In3Bi (space group Immm) by r2SCAN+rVV10 → d_NN(In–In) 3.30 Å, shortest In–Bi distance 3.31 Å
TaNi9In2 (space group P4/mmm) by r²SCAN → d_NN(Ni–Ni) 2.54 Å, shortest Ta–Ni distance 2.54 Å, shortest Ni–In distance 2.60 Å
Na3(H2SO4)(HSO4)3 (space group P1) by r²SCAN → shortest H–O distance 0.99 Å, shortest S–O distance 1.44 Å, shortest Na–O distance 2.35 Å
SrAg2Zn (space group Pnma) by r²SCAN → shortest Ag–Zn distance 2.69 Å, shortest Sr–Zn distance 3.20 Å
V3Mn (space group R-3m) by r²SCAN → shortest V–Mn distance 2.52 Å, d_NN(V–V) 2.52 Å
La4AgN2 (space group Cmcm) by r²SCAN → shortest La–N distance 2.51 Å, shortest La–Ag distance 3.04 Å
ordered Hf0.5Zr0.5Ag (space group P4mm) by r²SCAN → d_NN(Ag–Ag) 2.86 Å, shortest Hf–Ag distance 2.91 Å, shortest Zr–Ag distance 2.94 Å
CrFe14Co (space group Cmmm) by r²SCAN → d_NN(Fe–Fe) 2.45 Å, shortest Fe–Co distance 2.46 Å, shortest Cr–Fe distance 2.48 Å
KCeFeS3 (space group Cmcm) by r2SCAN+rVV10 → shortest Fe–S distance 2.30 Å, shortest Ce–S distance 2.80 Å, shortest K–S distance 3.22 Å
YMgAlSe4 (space group Imma) by r2SCAN+rVV10 → shortest Al–Se distance 2.41 Å, shortest Mg–Se distance 2.73 Å, shortest Y–Se distance 2.82 Å
KAlSb4 (space group Pnma) by r2SCAN+rVV10 → shortest Al–Sb distance 2.68 Å, d_NN(Sb–Sb) 2.85 Å, shortest K–Sb distance 3.59 Å
CaCrIn5 (space group P4/mmm) by r²SCAN → shortest Cr–In distance 2.84 Å, d_NN(In–In) 3.08 Å, shortest Ca–In distance 3.27 Å
MgNi4Ag (space group F-43m) by r²SCAN → d_NN(Ni–Ni) 2.38 Å, shortest Mg–Ni distance 2.79 Å, shortest Ni–Ag distance 2.79 Å
LaScAl4 (space group R-3m) by r²SCAN → d_NN(Al–Al) 2.77 Å, shortest Sc–Al distance 3.21 Å, shortest La–Al distance 3.26 Å
K2PoCl8 (space group C2/m) by r2SCAN+rVV10 → d_NN(Cl–Cl) 2.06 Å, shortest Po–Cl distance 2.61 Å, shortest K–Cl distance 3.05 Å
Ho3Pd4Ge4 (space group Immm) by r²SCAN → shortest Pd–Ge distance 2.56 Å, shortest Ho–Ge distance 2.99 Å
K2FeNpO6 (space group Fm-3m) by r2SCAN+U → shortest Np–O distance 2.02 Å, shortest Fe–O distance 2.03 Å, shortest K–O distance 2.87 Å
Y7AsS5 (space group Cmcm) by r²SCAN → shortest Y–S distance 2.69 Å, shortest Y–As distance 2.87 Å
CrGeON (space group Pmc21) by r²SCAN → shortest Ge–O distance 1.77 Å, shortest Ge–N distance 1.83 Å, shortest Cr–N distance 2.03 Å
Tm2Te5 (space group Cmcm) by r2SCAN+rVV10 → d_NN(Te–Te) 3.06 Å, shortest Tm–Te distance 3.07 Å
La2NiRhBi4 (space group P-4m2) by r2SCAN+rVV10 → shortest Ni–Bi distance 2.70 Å, shortest Rh–Bi distance 2.70 Å, d_NN(Bi–Bi) 3.26 Å, shortest La–Ni distance 3.26 Å
Li2MnCrSe4 (space group P2/m) by r²SCAN → shortest Cr–Se distance 2.55 Å, shortest Mn–Se distance 2.59 Å, shortest Li–Se distance 2.73 Å
Na2PbNpI8 (space group P2/m) by r2SCAN+U → shortest Np–I distance 3.01 Å, shortest Na–I distance 3.07 Å, shortest Pb–I distance 3.15 Å
Cs3Rb2ReO6 (space group C2/m) by r²SCAN → shortest Re–O distance 1.90 Å, shortest Rb–O distance 2.84 Å, shortest Cs–O distance 2.85 Å
RbLaHg2Br8 (space group P-1) by r2SCAN+rVV10 → shortest Hg–Br distance 2.52 Å, shortest La–Br distance 2.92 Å, shortest Rb–Br distance 3.45 Å
Ti7Co6 (space group R-3m) by r²SCAN → shortest Ti–Co distance 2.41 Å, d_NN(Ti–Ti) 2.59 Å
Ca2BeMnO5 (space group Cmc21) by r2SCAN+U → shortest Be–O distance 1.56 Å, shortest Mn–O distance 1.84 Å, shortest Ca–O distance 2.29 Å
Ba3AmTa2O9 (space group P-3m1) by r²SCAN → shortest Ta–O distance 1.93 Å, shortest Am–O distance 2.35 Å, shortest Ba–O distance 2.94 Å
Nb9MoO25 (space group C2) by r2SCAN+U → shortest Mo–O distance 1.77 Å, shortest Nb–O distance 1.81 Å
ordered La2AsSe0.75S0.25 (space group R-3m) by r2SCAN+rVV10 → shortest La–As distance 3.02 Å, shortest La–S distance 3.05 Å, shortest La–Se distance 3.08 Å
Ba2IrAuN (space group P4/mmm) by r2SCAN+rVV10 → shortest Ir–N distance 1.88 Å, shortest Ba–N distance 2.86 Å, shortest Ba–Au distance 3.42 Å
C12H8CuIN4 (space group P-1) by r2SCAN+rVV10 → shortest C–H distance 1.08 Å, shortest C–N distance 1.16 Å, d_NN(C–C) 1.38 Å, shortest Cu–N distance 2.01 Å, shortest Cu–I distance 2.63 Å